Within HISS, missing O atom near the interface of a GeO2 film on Ge(001) (1.9 Å into the amorphous GeO2 from interface 1, total charge 0, reaction: Ge-Ge + HF → Ge-F + H-Ge) (remark: one path at one site in one model; not checked against measurements) is found to have a ΔEIS vs. neutral site + HF(g) of -0.17 eV and a relative energy of the transition state (zero: separated neutral site and HF gas molecule) of 1.87 eV.